Calculated properties

When the (011) surface of CsErSiS4 (P212121) (ending in S (out of 3 S) over half a plane of Er, S, Si, 2 S (out of 3 S) and Cs) is calculated with r²SCAN+rVV10 (remark: 4f levels left out), the calculated surface bandgap Eg is 3.00 eV.